First-principles data

With HSE06, we obtain for MgBeSn2P4 (I-4) a calculated band gap of 1.90 eV.